r2SCAN+rVV10 predicts that Eu$_{2}$SF$_{2}$ in P$\bar{3}$m1 has a net magnetic moment μ of 2.80 μB per atom.